Task: estimate the ωB97M-V/SMD//B3LYP-D4 with no outer waters result for the aqueous conversion of [Ca(OH)(H2O)6]⁺ (capped trigonal prismatic, singlet) to [Ca(OH)(H2O)4]⁺ (trigonal bipyramidal, singlet) (balanced by liquid water) (remark: not checked against measurements).
Answer: standard Gibbs energy change (ΔG°, 25 °C) 13.5 kJ/mol

Task: estimate the DFT (r2SCAN) result for an O atom (bonded to 1 Ga and 2 Zn; 3.49 Å from the defect) at an O vacancy holding one H (charge +1; as H on metal; the missing O was bonded to 4 Zn; nearest metals Zn at 2.1 Å, Zn at 2.3 Å, Zn at 2.4 Å, Zn at 2.6 Å and Zn at 3.3 Å) in amorphous phase of In-Ga-Zn-O with 1:1:4 cation stoichiometry (remark: not checked against measurements; a learned potential made the glass; includes a lasting rearrangement of the glass; without the cell's charged background, about 0.2 eV higher per unit of positive charge; with the core hole its sign may differ).
Answer: initial-state ΔBE(O 1s) vs. the O mean in the defect-free film 0.23 eV and defect-induced initial-state shift in the O 1s binding energy of the same atom 0.37 eV

Task: estimate the rev-vdW-DF2 result for solid Ga(BH4)(Me)2 (molecular crystal, space group P212121, 4 formula units per primitive cell) (remark: this method missed its lab check on differences between like compounds; probably too high, as the crystal has no thermal expansion or disorder).
Answer: sublimation entropy ΔS_sub at 298 K and 1 bar 184 J/(mol K)

Q: What does r2SCAN ΔSCF on r2SCAN+rVV10 geometries give for a Hf atom (bonded to 4 Br, and to 2 O of the surface) of intact adsorbed HfBr4 on hydroxylated monoclinic HfO2(-111), with 2.3 terminal OH and 2.3 bridging OH per nm² (coverage 0.76 per nm²) (remark: not checked against measurements; at best metastable, as a reacted form is lower; a bond of the surface opens; less sure for a transition metal in a compound)?
A: The Hf 4f7/2 XPS peak shift in binding energy, referenced to Hf with 4 bonded Br neighbours in HfBr₄ vapour is -1.78 eV, the initial-state contribution to the hafnium 4f7/2 chemical shift from hafnium with 4 bonded bromine neighbours in HfBr₄ vapour is -0.67 eV and the final-state contribution to the Hf 4f7/2 core-level shift relative to Hf bonded to 4 Br in gas-phase HfBr₄ is -1.11 eV.

Q: What does B2GP-PLYP-D3(BJ)//ωB97X-D3(BJ) give for the gas-phase dissociative electron attachment e⁻ + AlMe2(hfac) → AlMe2 + hfac⁻ (hfac: hexafluoroacetylacetonato) (remark: not checked against measurements)?
A: The 0 K thermochemical limit for the reaction is 1.98 eV.

Task: estimate the RPBE//r2SCAN+rVV10 result for the etch step *CuF + *F → CuF2(g) (the Cu is an adatom, and takes F from the terrace) on Cu(100) + 3.9 F nm⁻² (terrace) (1.01 nm² cell) (remark: not checked against measurements; a higher saddle may lie on the way).
Answer: E_a 0.11 eV and energy barrier of the back reaction from the adsorbed products 0.48 eV

Q: What does rev-vdW-DF2 give for the reaction SiFI2* → SiFI* + I* on Si-terminated MnP-type RhSi(011) (axes b < a < c) (remark: this method missed its lab check; no saddle was found on the path)?
A: The energy of the highest point on the proposed path relative to the adsorbed reactant is 0.00 eV.

Q: What does RPBE//rev-vdW-DF2 give for SiCl₄ on Ir(111) (remark: the same calculation in rev-vdW-DF2 missed its lab check)?
A: The adsorption energy (negative values indicate binding) is 0.40 eV and the formation energy (gas-phase references: HCl, SiH₄, H₂) is -2.35 eV.

Q: What does rev-vdW-DF2//r2SCAN+rVV10 give for the reaction SiH4(g) → SiH3* + H* (dissociative adsorption; SiH3 goes to the C atom and H to the Si atom) at an atom of a step's edge and a top atom bonded to it (bare Si and bare C) on otherwise H-passivated 4H-SiC(0001̄) surface with bilayer-high steps (2.62 nm² cell) (remark: not checked against measurements)?
A: The ΔE_ads before reaction (negative if bound) is -0.33 eV and the E_rxn (product vs. separated reactants) is -2.94 eV.

Q: What does DFT (r2SCAN) give for C on Si's site next to C on Si's site in beta-Si3N4 in P63/m (charge +1, Cs symmetry, local vibrational mode: the highest of 5, mainly a stretch of N-C)?
A: The fractional contribution to the mode's kinetic energy from the defect carbon atom whose nearest nitrogen neighbour is closer is 0.62, the modal KE fraction (N neighbour, 1.37 Å from defect C) is 0.26, the mode kinetic energy fraction on N at 1.41 Å from the defect C atom (higher value of 2 such neighbors) is 0.02, the fraction of the mode's kinetic energy on an N atom 1.41 Å from the defect's C (smaller fraction of 2 such atoms) is 0.02 and the polar angle θ of the displacement relative to c (defect C with the smaller minimum C–N distance) is 89 deg.

Task: estimate the hybrid DFT (HSE06) result for an O vacancy near the interface of the (001) face of monoclinic HfO₂ on amorphous SiO₂ (3.4 Å into the monoclinic HfO2 from interface 1, at a site bonded to 3 Hf) (remark: one site in one model; this method missed its lab check).
Answer: defect level (0/-2) measured from the valence band edge of monoclinic HfO₂ 5.31 eV, depth of the (0/-2) transition level below the m-HfO₂ conduction-band edge 0.37 eV, ε(0/-2) − E_VBM, a-SiO₂ 5.87 eV and thermodynamic transition level (0/-2), energy below the conduction band minimum of amorphous SiO₂ 1.61 eV

Task: estimate the HSE06-D3(BJ)//r2SCAN+rVV10 result for the reaction PCl3 → PCl2* + Cl* (opening one of the surface's Si-Ge bonds) on Si₀.₅Ge₀.₅(100)-2×1 surface with one chlorine atom bonded to each end of every dimer (1.22 nm² cell) (remark: r2SCAN+rVV10 missed its lab check on barriers; one random arrangement of the alloy).
Answer: energy barrier with respect to the adsorbed state 2.15 eV and transition-state level, with the zero of energy at the separated reactants 1.76 eV

Task: estimate the LC-ωPBE-D3(BJ)/SMD//B3LYP-D4 result for the aqueous cleavage of the Si-N bond of Si(NH2)2F-NHSiH3 (a cluster model of silicon nitride) by NH3 (3 further explicit waters, etchant at 1 mol/L, associative path) (remark: this method missed its lab check).
Answer: ΔG(INT4) vs. separated reactants (adduct, 25 °C) 61.7 kJ/mol, Gibbs energy change from the isolated reactants to the fifth transition state (H transfer) at 25 °C 62.1 kJ/mol, free energy of intermediate 5 (adduct) at 25 °C with respect to the separated reactants 61.5 kJ/mol, free energy of the sixth transition state (Si-N bond breaking) relative to the isolated reactants at 25 °C 73.5 kJ/mol and G_rel of the product complex (25 °C, reference: infinitely separated reactants) 4.9 kJ/mol

Task: estimate the r2SCAN+rVV10 result for one CO molecule in phosphosilicate glass (PSG) with P:Si = 1:8 (Si₃₂P₄O₇₄ model) (at one cell's lowest site, centred 2.76 Å from the nearest atom of the undisturbed glass, closest contact C to O 2.68 Å, at rest) (remark: the glass is a bond-switching model).
Answer: rigid-host harmonic ω_max of the guest 2170 1/cm, guest harm. vib. freq. (2nd highest, glass fixed) 230 1/cm, harmonic vibrational frequency of the guest's 3rd highest mode with the glass atoms frozen 150 1/cm, 4th largest harmonic wavenumber of the guest species with the host immobilized 120 1/cm, 5th largest harmonic wavenumber of the guest species with the host immobilized 100 1/cm and 6th largest harmonic wavenumber of the guest species with the host immobilized 60 1/cm

Task: estimate the LC-ωPBE-D3(BJ)/SMD//B3LYP-D4 result for the oxidation of the Si–H bond in the silicon cluster model SiH₂(SiH₃)–H by aqueous H₂O₂ (3 further explicit waters, etchant at 1 mol/L, one-step oxidation) (remark: this method missed its lab check).
Answer: relative Gibbs energy of the pre-reactive complex (25 °C, separated reactants as zero) 29.5 kJ/mol, Gibbs free energy of the transition state (Si–O and H–O formation, Si–H and O–O cleavage) relative to the separated reactants at 25 °C 164.0 kJ/mol and G_rel of the product complex (25 °C, reference: infinitely separated reactants) -391.0 kJ/mol

Q: What does B2GP-PLYP-D3(BJ)//ωB97X-D3(BJ) give for the RhCl₂ + H channel of gas-phase RhHCl₂ dissociation (remark: not checked against measurements; a ground state's spin is unsure)?
A: The dissociation energy at 0 K is 2.32 eV.